{"formula": "bare Cu(111)", "case": "reaction [C2H5O]* + Hf(OtBu)4 → OtBu* + [C2H5O]Hf(OtBu)3 (Hf(OtBu)4 = tetrakis(tert-butoxo)hafnium) at a full inhibitor layer of ethanol (bound by EtOH → C2H5O* + ½ H2; 4.7 per nm²), 1.48 nm² cell", "xc": "r2SCAN+rVV10", "remark": "not checked against measurements; a surface atom is drawn up, over an unknown barrier", "reaction energy from the separated reactants to the separated products [eV]": 1.55}
{"formula": "RuF on NH/Ru(0001) at a precoverage of 9.8 NH/nm²", "case": "1.02 nm² cell", "xc": "rev-vdW-DF2", "shortest Ru-Ru bond length at the adsorbate/surface interface [Å]": 2.33, "Ru-F bond length of the adsorbed species [Å]": 1.94}
{"formula": "In-Ga-O in the amorphous phase (In:Ga at. ratio 1:1)", "case": "Ga atom (bonded to 6 O; 3.43 Å from the defect) at interstitial H (charge -1; as H on metal; nearest metals In at 1.8 Å, Ga at 2.1 Å, In at 2.3 Å, Ga at 3.3 Å and In at 3.4 Å)", "xc": "r2SCAN", "remark": "not checked against measurements; a learned potential made the glass; usually not the lowest form at this charge; without the cell's charged background, about 0.2 eV higher per unit of positive charge; with the core hole its sign may differ", "Ga 1s BE shift (initial state only) vs. mean Ga BE of the defect-free film [eV]": -0.25, "initial-state Ga 1s core-level shift (CLS) from the same atom's binding energy in the pristine structure [eV]": -0.23}
{"formula": "gaseous SF2Br", "case": "name: bromodifluorosulfur", "xc": "ωB97M-V//ωB97X-D3(BJ)", "adiabatic ionization potential [eV]": 7.98}
{"formula": "a-Al2O3 functionalized with OH at 7.2 groups/nm²", "case": "W atom (in C12H31N4W; bonded to 4 N, and to O of the surface) of reacted W(NtBu)2(NMe2)2 (turned into C12H31N4W (with H from the slab, on O)), coverage 0.45 per nm²", "xc": "r2SCAN on r2SCAN+rVV10 geometries", "remark": "one small patch, and a learned potential made the glass; the surface is metastable, as it has a lower form; other products may be lower", "net Bader charge of the tungsten atom in the ground state [e]": 2.45, "Bader charge on W in the core-hole state, including the charge of the hole [e]": 2.21, "extra electrons in the adsorbate's Bader volumes with the core hole relative to the ground state (overestimate of charge transfer)": 0.15}
{"formula": "reaction TiOI⁺(g) → TiO(g) + I⁺(g)", "xc": "ωB97M-V//ωB97X-D3(BJ)", "remark": "not checked against measurements; includes a large, rough spin-orbit shift; unsure, as CCSD(T) disagrees", "ΔE_diss(0 K) [eV]": 5.48}
{"formula": "polar orthorhombic Hf0.5Zr0.5O2 with Ge substituting for 6.25% of the cations", "case": "(111) film at -1% biaxial strain, one quasi-random Hf15Zr15Ge2O64 cell, uniform polarization reversal with oxygen crossing the cation planes, through Pbcm", "xc": "HSE06 on r2SCAN+rVV10 geometries", "theoretical band gap (at the transition state) [eV]": 5.26}
{"formula": "NO adsorbate on a bare m-HfO2(-111) slab", "case": "coverage 0.76 per nm², intact", "xc": "r2SCAN+rVV10", "distortion energy of the surface on adsorption [eV]": 0.04, "molecular deformation energy on adsorption [eV]": 0.00, "interaction energy between the deformed adsorbate and the deformed surface [eV]": -0.62, "ΔEc,nl on adsorption (nonlocal dispersion term) [eV]": -0.14, "ZPE change on adsorption [eV]": 0.04, "highest harmonic wavenumber of the adsorbate [cm⁻¹]": 1948}
{"formula": "CHNC(CH3)NCH* → CHNC(CH3)NC* + H* on Al/Co-terminated CoAl(110)", "xc": "RPBE//rev-vdW-DF2", "remark": "not checked against measurements", "energy change of the surface reaction, each species adsorbed on its own [eV]": -0.74}
{"formula": "4H-SiC", "sg": "P63mc", "case": "vacancy of C next to a vacancy of C, in its lowest form at each charge", "xc": "HSE06", "remark": "not checked against measurements", "formation energy relative to the unstrained crystal at -1.5% hydrostatic volume strain, charge +1, Fermi energy at the valence band edge [meV]": -74, "formation energy relative to the unstrained crystal at +1.5% hydrostatic volume strain, charge +1, Fermi energy at the valence band edge [meV]": 53, "change in defect formation energy at -2% biaxial strain in the (001) plane for charge state +1, with the Fermi level at the VBM [meV]": -659, "change in defect formation energy at +2% biaxial strain in the (001) plane for charge state +1, with the Fermi level at the VBM [meV]": 551, "ΔE_form (-1% strain, uniaxial stress ∥ [100], q = +1, EF at VBM, most stable orientation) [meV]": -139, "ΔE_form (+1% strain, uniaxial stress ∥ [100], q = +1, EF at VBM, most stable orientation) [meV]": 14}
{"formula": "HfF4(100) with an extra HfF4 formula unit", "case": "ligand transfer F* + BCl3 → Cl* + BFCl2, which hands Cl to the added Hf atom (originally bonded to 6 F), 1.52 nm² cell", "xc": "rev-vdW-DF2//r2SCAN+rVV10", "remark": "r2SCAN+rVV10 missed its lab check on barriers; a higher saddle may lie on the way", "ΔE‡ relative to the adsorbed state [eV]": 0.37, "relative energy of the transition state, with the separated reactants as zero [eV]": -0.21, "Ea,rev (from the adsorbed products) [eV]": 0.25, "highest overall barrier between any state and a later state, with the desorption step counted [eV]": 0.37}
{"formula": "the gas-phase dissociative ionization e⁻ + Zn(SH)2 → Zn(SH) + SH⁺ + 2 e⁻", "xc": "ωB97M-V//ωB97X-D3(BJ)", "remark": "not checked against measurements", "Eth (thermochemical, 0 K) [eV]": 13.98}
{"formula": "NH2O⁻-induced Ge–Ge cleavage of GeH2(GeH3)-GeH3 in water (cluster model for Ge)", "case": "3 further explicit waters, etchant at 1 mol/L, direct path with no adduct", "xc": "ωB97M-V/SMD//B3LYP-D4", "remark": "this method missed its lab check", "E_elec(RC) rel. to isolated reactants [kJ mol⁻¹]": -25.8, "relative electronic energy of the bond-cleaved intermediate with a new group on the central atom (separated reactants as zero) [kJ mol⁻¹]": 24.1, "electronic energy of the second saddle point (H transfer) relative to the separated-reactant asymptote [kJ mol⁻¹]": 78.2, "E_elec(PC) rel. to isolated reactants [kJ mol⁻¹]": -10.5}
{"formula": "zinc blende AlN with Mg on 8.33% of the cation sites and O on 8.33% of the anion sites", "case": "stress-free, one quasi-random Al44Mg4N44O4 cell", "xc": "r2SCAN+rVV10", "cell volume normalised by the number of cation sites [Å^3]": 21.04}
{"formula": "clean Rh(111)", "case": "surface Rh atom (bonded to 9 Rh, and to N of the adsorbate; 0.1 Å above the adsorbate-free surface's top heavy atom) beside intact adsorbed NH3, coverage 1.01 per nm²", "xc": "PBEsol ΔSCF on r2SCAN+rVV10 geometries", "BE(Rh 3d5/2) relative to the Fermi edge with single-line experimental calibration [eV]": 307.14, "Rh 3d5/2 relative binding energy (substrate line set to zero) [eV]": -0.08}
{"formula": "vitreous Y2O3", "case": "reaction Y-O + HF → Y-F + H-O of one molecule with one Y-O bond, at one 2.19 Å bond picked as typical, with the attacked Y bonded to 6 O, and the leaving O to 4 Y at angles of 107°, 110° and 133° to the bond", "xc": "PBE0-D3(BJ) on r2SCAN+rVV10 geometries", "remark": "a learned potential made the glass; the molecule falls apart with no barrier; the attacked bond doesn't fully break", "theoretical HOMO–LUMO gap of the product cell at Γ [eV]": 6.08}
{"formula": "the gas-phase reaction TiCl2(NH2)2 → TiCl(NH2)2 + Cl", "xc": "PBE0-D3(BJ)", "reactant Ti-Cl distance to the leaving group [Å]": 2.210, "total Mayer-Wiberg bond order to the leaving ligand": 0.93, "reciprocal of the compliance constant of the bond that breaks [N/m]": 228, "Bader charge of the leaving ligand in the reactant [e]": -0.61, "bond snapping energy (electronic, unrelaxed fragments) [kJ mol⁻¹]": 454}
{"formula": "bare RuAl(110)", "case": "intact adsorbed pyridine, coverage 1.00 per nm²", "xc": "r2SCAN on r2SCAN+rVV10 geometries", "adsorbate-modified work function [eV]": 4.06}
{"formula": "β-Si3N4(0001) with surface group densities of 6.0 nm⁻² for NH2 and 6.0 nm⁻² for NH", "case": "etch step (*N)2(*NH)Si(OH) + H2O(g) → (*N)2Si(OH)2···*NH2 (H2O adding across the Si-N back bond (to *NH)), 1.50 nm² cell", "xc": "RPBE//r2SCAN+rVV10", "remark": "r2SCAN+rVV10 missed its lab check on barriers", "intrinsic activation barrier (referenced to the adsorbed reactants) [eV]": 2.39, "transition-state energy minus the sum of the isolated reactant energies [eV]": 2.14, "energy barrier for the reverse reaction [eV]": 0.41}
{"formula": "transition state of the gas-phase reaction Hf(MeCp)2(CH3)2 + SiH3NHSiH3 → Hf(N(SiH3)2)(MeCp)(CH3)2 + MeCpH", "case": "singlet path; second reactant: a molecular model of an imide bridge; surface modeled: silicon nitride; MeCpH: 1-methylcyclopentadiene", "xc": "ωB97X-D3(BJ)", "imaginary-mode wavenumber (magnitude) [cm⁻¹]": 1311, "Hirshfeld charge of the first reactant fragment [e]": 0.10}
{"formula": "Ir(Me-amd)(CO)2 adsorbed on Ir(111)", "case": "Me-amd: N,N'-dimethylacetamidinate", "xc": "rev-vdW-DF2", "ZPE change on adsorption [eV]": -0.02, "sum of net atomic Bader charges over the adsorbate [e]": 0.00, "work function change upon adsorption at one adsorbate per 1.61 nm² [eV]": -1.04, "highest harmonic vibrational frequency of the adsorbate [cm⁻¹]": 3063}
{"formula": "zinc-blende BN", "case": "nitrogen-on-boron antisite defect (NB), charge +2, atom: B with 4 N at 1.54 to 1.63 Å, 2.6 Å from the defect", "xc": "HSE06 ΔSCF on r2SCAN geometries", "remark": "such values missed their lab check, which had only other elements", "B 1s binding energy shift with respect to the pristine bulk [eV]": 1.61}
{"formula": "the gas-phase dissociative ionization e⁻ + RuHF3 → RuHF2 + F⁺ + 2 e⁻", "xc": "ωB97M-V//ωB97X-D3(BJ)", "remark": "not checked against measurements; a ground state's spin is unsure", "Eth (thermochemical, 0 K) [eV]": 20.63}
{"formula": "the aqueous equilibrium [TaO(OH)3(H2O)2] + C4H6O4 ⇌ [TaO(C4H5O4)(OH)2(H2O)2] + H2O", "case": "ligand, in any protonation state: succinate", "xc": "ωB97M-V/SMD//B3LYP-D4 with 12 explicit outer waters plus a DLPNO-CCSD(T) correction found without them", "remark": "not checked against measurements, and ωB97M-V/SMD's mean absolute error on binding constants is 1.8 log units", "log Keq at 25 °C": 1.1}
{"formula": "InGaZnO4", "sg": "P2/m", "case": "Au on Ga's site, Ga and Zn ordered in rows, charge +1, spin 1/2, about Cs symmetry, nucleus: In with 6 O at 2.13 to 2.23 Å, 4.85 Å from the atom with the most spin, mean of 2 alike", "xc": "HSE06", "remark": "the sign means little, as η is near 1", "¹¹⁵In nuclear quadrupole coupling constant [MHz]": 160, "quadrupole asymmetry parameter": 0.92}
{"formula": "Σ83 (119)[1-10] symmetric tilt grain boundary in rock-salt TaC", "xc": "RPBE", "remark": "not checked against measurements", "grain boundary energy per unit area [J/m2]": 1.820}
{"formula": "cassiterite (SnO2)", "case": "substitutional silicon impurity at the tin site (SiSn), neutral, 1e20 defects/cm³, averaged over directions", "xc": "PBEsol (partly with r2SCAN force constants) + T-matrix and Boltzmann transport", "remark": "the same calculation in r2SCAN missed its lab check", "phonon thermal conductivity at 300 K with the defect's mass mismatch but unchanged force constants [W/m-K]": 33.4, "κ_lat at 300 K with the defect modeled as a pure force-constant perturbation [W/m-K]": 33.1}
{"formula": "amorphous TiO2 with 4.1 OH per nm²", "case": "reaction O-H* + Ru(EtCp)(dmpd) → O-Ru(dmpd)* + EtCpH (Ru(EtCp)(dmpd) = (2,4-dimethylpentadienyl)(ethylcyclopentadienyl)ruthenium), 1.46 nm² cell, gas at 10 Pa", "xc": "transition-state theory on optB88-vdW//r2SCAN+rVV10", "remark": "r2SCAN+rVV10 missed its lab check on sticking probabilities; one patch of a glass that a learned potential made; with estimated vibrations", "common logarithm of the forward reaction rate coefficient (per second, from the adsorbed state) at 250 °C": -2.6}
{"formula": "ionizing collision of an electron with a free ZrCl4(AsH3) molecule producing ZrCl3(AsH3) + Cl⁺ + 2e", "xc": "ωB97M-V//ωB97X-D3(BJ)", "remark": "not checked against measurements", "Eth (thermochemical, 0 K) [eV]": 17.68}
{"formula": "In-Zn-O in the amorphous phase (In:Zn at. ratio 5:1)", "case": "O atom (bonded to 3 In and 1 Zn; 2.74 Å from the defect) at an O vacancy (charge +2; the missing O was bonded to 3 In and 1 Zn; nearest metals Zn at 2.5 Å, In at 2.6 Å, In at 2.7 Å, In at 2.7 Å and In at 3.0 Å)", "xc": "r2SCAN", "remark": "such values missed their lab check; a learned potential made the glass", "¹⁷O quadrupole coupling C_Q (eQV_zz/h) [MHz]": 3.98, "η (EFG)": 0.27}
{"formula": "e + RhClBr → Cl + RhBr+ + 2e (dissociative ionization, gas phase)", "xc": "r2SCAN-D4//ωB97X-D3(BJ)", "remark": "not checked against measurements", "Eth (thermochemical, 0 K) [eV]": 11.96}
{"formula": "Si–O cleavage by H3PO4 at Si(OH)2-O in the Si(OH)2O(SiH2O) ring (strained-SiO2 cluster model, aqueous)", "case": "3 further explicit waters, etchant at 1 mol/L, associative path", "xc": "PBE0-D3(BJ)/SMD//B3LYP-D4", "remark": "this method missed its lab check", "activation free energy at 25 °C (largest rise from the reactants or any earlier minimum) [kJ mol⁻¹]": 27.2, "log₁₀(k_TST/s⁻¹) per bond (25 °C, [etchant] = 1 M)": 8.0}